How well do first-principles methods describe CeRh2 (Fd-3m)?

Bulk modulus
- calculated, DFT (r2SCAN): 146 GPa
- expt.: 70 GPa (MgCu2 type)

Band gap
- calculated, DFT-PBE: 0.00 eV
- calculated, DFT (r2SCAN): 0.00 eV
- expt.: 0 eV (MgCu2 type, a metal, no gap)